First-principles data

Experimentally, bulk TiO2 (rutile, P42/mnm) has a smallest direct gap of 3.2 eV. When the (001) surface plane of rutile titanium(IV) oxide (film 5.9 angstroms in thickness) is calculated with HSE06, the calculated smallest direct gap is 4.328 eV.

We ran PBE0@PBE on the (11-20) surface plane of GaAl2P3 (space group P3m1) (film 3.9 angstroms in thickness) and found that its calculated smallest direct gap is 3.679 eV.

We ran PW91 on the (11-20) surface plane of HfSiC2 (space group P3m1) (film 5.0 angstroms in thickness) and found that its calculated smallest direct gap is 0.584 eV.

When GaAlN2 (space group P4/mmm) is calculated with HSE06@PBE, the calculated smallest direct gap is 3.449 eV.

We ran HSE06@PBE on a two-dimensional structure of W2MoS4Se2 (space group Cm) (2 ML) and found that its calculated smallest direct gap is 2.114 eV.

In the lab, bulk ZnSe (wurtzite, P63mc) shows a band gap of 2.8 eV (300 K, direct). When the (10-10) surface plane of wurtzite zinc monoselenide (space group P63mc) (film 14.0 angstroms in thickness) is calculated with HSE06@PBE, the calculated smallest direct gap is 2.474 eV.

We ran HSE06@PBE on the (11-20) surface plane of SnSi3 (space group R3m) (H-capped slab of thickness 6.1 Å) and found that its calculated smallest direct gap is 2.071 eV.

We ran HSE06@PBE on BaSrO2 (space group P4/mmm) and found that its calculated smallest direct gap is 3.864 eV.